Computed values

compound & symmetry & case & method & remark & ΔE_sub [eV] \\
\hline
TaNbSn4 & No. 140 & arsenic-on-tin substitution (AsSn), substituted fraction x = 1/16 & r²SCAN & - & -0.37 \\
α-arsenic telluride & - & zinc-on-arsenic substitution (ZnAs) (6-fold site), substituted fraction x = 1/12 & HSE & doubtful: it includes the strain energy of another functional's geometry & -0.11 \\